1. Mg:Hf0.5Zr0.5O2, tetragonal P42/nmc, 3.12% cation-site substitution with 1.56% compensating and 1.56% additional uncompensated O-site vacancies, cell and ions relaxed to zero stress, single Zr16Hf15MgO62 SQS cell: DFT (PBEsol) (remark: the same calculation in r2SCAN+rVV10 missed its lab check; the cell is held, and may deform if free; linear only in small fields; functionals disagree widely) mean static permittivity (at fixed strain) 103.7, lowest principal static permittivity (at fixed strain) 20.5, middle principal static permittivity (at fixed strain) 66.4, highest principal static permittivity (at fixed strain) 224.1
2. monoclinic (P21/c) ZrO2 supercell with 6.25 Al atoms per 100 cation sites and 1.56 compensating vacancies per 100 O sites, with the dopants filling consecutive cation planes stacked along [001] of the polar phase, Zr30Al2O63 supercell, zero stress: r2SCAN meta-GGA mean static permittivity (at fixed strain) 19.5, lowest principal static permittivity (at fixed strain) 16.7, middle principal static permittivity (at fixed strain) 19.8, highest principal static permittivity (at fixed strain) 21.9
3. BaZrO3 (perovskite, 8 f.u. cell, 1 Mg in place of Ba), stress-free, space group Amm2, pseudocubic axes a ≤ b ≤ c, single domain at 0 K and fixed strain: DFT (PBEsol) (remark: the same calculation in r2SCAN+rVV10 missed its lab check; the cell is polar, so this may be a frozen ferroelectric's response) mean static permittivity 37.2, static permittivity along a 38.4, static permittivity along b 36.5, static permittivity along c 36.5
4. tetragonal polymorph of HfO2 (P42/nmc) with 3.12% of its cation sites taken by Sc and 3.12% by P, cell and ions relaxed to zero stress, single Hf30ScPO64 SQS cell: r2SCAN+rVV10 (remark: this method missed its lab check; the cell is held, and may deform if free; linear only in small fields) mean static permittivity (at fixed strain) 44.7, lowest principal static permittivity (at fixed strain) 21.0, middle principal static permittivity (at fixed strain) 53.9, highest principal static permittivity (at fixed strain) 59.3